Computed values

Compound, Symmetry, Functional, Result
PbCdO3, No. 148, r²SCAN+rVV10, formation enthalpy -1.18 eV/atom
TlCuF6, No. 148, r2SCAN, mass density 6.15 g cm⁻³; cohesive energy E_c 3.22 eV/atom